Calculated properties

Within r²SCAN+rVV10, the reaction B-C + H2 → B-H + H-C of one molecule with one B-C bond in amorphous Si₂₈B₂₄N₅₄C₈H₁₀ cell representing SiBCN with 8 at.% H (for cleavage of one typical 1.57 Å bond between the attacked B center with 2 N and 1 C ligands and a leaving C shared by 2 B and 2 Si at 108, 113 and 114 degrees to that bond) (remark: the glass is a bond-switching model; this glass's gap and easiest reactions may be those of defects) is found to have a calculated band gap at Γ of the host cell before the molecule is added of 2.25 eV, a calculated E_g (supercell, Γ, pre-reaction complex) of 2.28 eV, a calculated electronic gap of the cell at k = 0 in the transition state (TS) of 2.84 eV and a calculated product-state energy gap of the cell at the Gamma point of 2.72 eV.